{"formula": "Mo2C", "sg": "Pbcn", "case": "N migration by the interstitial mechanism, at rest N takes a site of C and pushes that atom out, at the highest saddle for diffusion along [001], N next to 4 Mo", "xc": "DFT-r2SCAN", "vibrational energy ħω of N in the fixed host (lower of two modes across the path) [meV]": 50, "vibrational energy ħω of N in the fixed host (higher of two modes across the path) [meV]": 107}
{"formula": "vanadium disilicide", "sg": "P6_222, hexagonal", "case": "N bound to the Si vacancy, 1 Si and 3 V around the nitrogen atom", "xc": "DFT-r2SCAN", "vibrational energy ħω of N in the fixed host (lowest of three modes) [meV]": 44, "vibrational energy ħω of N in the fixed host (middle of three modes) [meV]": 63, "vibrational energy ħω of N in the fixed host (highest of three modes) [meV]": 72}
{"formula": "Ni2Al3", "sg": "P-3m1, trigonal", "case": "N_i defect, metastable site, N coordinated by 4 Al, Ni host atoms relaxed off their lattice sites, 1.32 Å from nearest ideal Ni site", "xc": "DFT-r2SCAN", "vibrational energy ħω of N in the fixed host (lowest of three modes) [meV]": 32, "vibrational energy ħω of N in the fixed host (middle of three modes) [meV]": 73, "vibrational energy ħω of N in the fixed host (highest of three modes) [meV]": 82}